Calculated properties

At the DFT-r2SCAN level, BiScF6 [R-3, No. 148] shows a F 2p PDOS per atom integrated over occupied states of 5.6 and a VBM-referenced center of mass of the occupied F 2p partial DOS of -2.54 eV. According to r2SCAN+U+rVV10, TlAg2MnCl6 [P1] has a m(Mn) of 4.46 μ_B.